| compound | space group | functional | remark | net magnetic moment μ [Bohr magnetons per atom] |
|---|---|---|---|---|
| orthorhombic Sn2 Zr1 | Fddd | HSE06 | - | 0.00 |
| orthorhombic Ge3 Mn1 Mo1 Nb1 Zr3 | Imm2 | r²SCAN | - | 0.01 |
| Magnéli phase Ti7O13 | - | r2SCAN+U | the magnetic order is undecided | 0.05 |
| trigonal Mg1 Sc2 Te4 | P-3m1 | r2SCAN+rVV10 | - | 0.00 |
| Rh3ZnGeTe | P4/nmm | r²SCAN | - | 0.00 |
| trigonal N1 Na1 S25 Sc3 Ta4 Ti6 | P3 | r²SCAN | the magnetic order is undecided | 0.02 |
| tetragonal O1 Sc2 Si1 Sn1 Y2 | P4/nmm | r²SCAN | - | 0.23 |
| hexagonal Hg3 Mg5 | P6_3/mcm | r²SCAN | - | 0.00 |
| hexagonal Al1 C2 Ga1 Ti2 V2 | P-6m2 | r²SCAN | - | 0.00 |
| orthorhombic Ca1 In1 Li1 Pt1 | Cmc2_1 | r²SCAN | - | 0.00 |
| trigonal Mg5 Nb4 O15 | P-3 | r²SCAN | - | 0.00 |
| triclinic Co2 N7 Rb4 W2 | P-1 | r²SCAN | - | 0.07 |
| Zr3N2F6 | P-62m | HSE06 | - | 0.00 |
| orthorhombic Cd1 O6 Sn2 Zn1 | Ibca | r²SCAN | - | 0.00 |
| trigonal Cs1 I7 Zn3 | P3m1 | r2SCAN+rVV10 | - | 0.00 |
| tetragonal Pt4 Tc1 | I4/m | r²SCAN | - | 0.00 |